First-principles data

Calculations on tetragonal La2Pd4AuSb3 (No. 115) with r2SCAN meta-GGA yield a quadrupole coupling size (Au) of 211 MHz and a highest NQR line (Au) of 106 MHz.

With GW (G0W0@HSE06), we obtain for CuIn3P2S2 (P-4m2) a theoretical least direct gap of 1.19 eV, a theoretical band gap with spin-orbit coupling of 1.17 eV and a theoretical least direct gap with spin-orbit coupling of 1.17 eV.